[r2SCAN+rVV10] InZrCl4F in C2/m: density ρ = 3.47 g/cm3, energy above the convex hull of competing phases = 27 meV atom⁻¹, atomization energy per atom = 4.29 eV per atom
[GGA-PBEsol] ordered Rb0.5Li0.5CdBi in P-3m1, trigonal, temperature: 300, doping: 20: n-type Fermi surface complexity factor N_v*K* at 10²⁰ cm⁻³ and 300 K = 2.6, n-type PF_best/PF_worst at 300 K and the optimal doping for the best axis = 15.5, Fermi surface complexity factor at 300 K for a hole concentration of 10²⁰ cm⁻³ = 7.9, p-type PF_best/PF_worst at 300 K and the optimal doping for the best axis = 4.0, two-signed thermopower at 300 K = 0 μV K⁻¹
[r²SCAN] BaAlH5 in Pna21, orthorhombic: magnetic moment = 0.00 μ_B/atom
[r²SCAN] Mg4PdPt3 in P4/mmm, tetragonal: density ρ = 10.56 g/cm3, energy above the convex hull of competing phases = 0 meV atom⁻¹, atomization energy per atom = 4.37 eV per atom, electronic DOS g(E_F) = 0.20 per eV per atom
[r²SCAN] UAl3C3 in P63/mmc (remark: the magnetic order is undecided): magnetic moment = 0.36 μ_B/atom
[r²SCAN] ZnBr2O4 in I-42d: magnetic moment = 0.00 μ_B/atom
[r²SCAN] LiCrS2 in P-3m1: density ρ = 3.25 g/cm3, energy above the convex hull of competing phases = -79 meV atom⁻¹, atomization energy per atom = 4.04 eV per atom; vs experiment: density = 3.26 g/cm³ (ordered NiAs type, X-ray density, X-ray diffraction)
[r²SCAN] Sr2ReO3N in Immm, orthorhombic: energy width ΔE of the transparent range above the lowest plasmon resonance = 0.20 eV, bandwidth of hyperbolic dispersion = 1.84 eV, C* = 50, CIELAB L* = 54, a* (+ red, − green) = 49, b* color value (+ yellow, − blue) = 12
[r2SCAN's bands fitted to HSE06's (with spin-orbit coupling)] Cs2LiBiBr6 in Fm-3m, cubic, temperature: 300, bands: hse06, carriers: holes, doping: 19: HSE06+SOC band gap of the bands used = 2.74 eV
[r²SCAN] ScNb2C2 in R-3m, rhombohedral: atomic volume = 13.6 A^3/atom
[r2SCAN+rVV10] La2Th2TlSb3 in P4/mmm, tetragonal: atomic volume = 33.3 A^3/atom
[r²SCAN] TaRhGe in Pnma, orthorhombic: heat of formation = -0.59 eV per atom